Cu₂O(100) representing native copper oxide (bridging OH density 5.6 nm⁻²) versus methyl-functionalized a-SiO₂ representing SiOCH (Si-CH₃ density 2.8 nm⁻², OH density 1.4 nm⁻²), initial uptake of bis(ethylcyclopentadienyl)ruthenium after the inhibitor aniline (100 Pa; a layer with a one-molecule gap in each cell wherever it stays), precursor gas at 10 Pa; transition-state theory on optB88-vdW//r2SCAN+rVV10 (no better than guessing on published processes) (remark: r2SCAN+rVV10 missed its lab check on sticking probabilities; first steps on ideal surfaces, not a film's selectivity; one patch of a glass that a learned potential made; the limits are for a further step that takes 1 s or no time; the slab may have a lower form; this approach missed its lab check on selectivity; uptake on SiOCH is rough; uptake on oxidised Cu is rough); lower limit of log10 of the uptake rate on oxidised Cu over that on SiOCH (150 °C): -1.7; upper limit of log10 of the uptake rate on oxidised Cu over that on SiOCH (150 °C): 2.0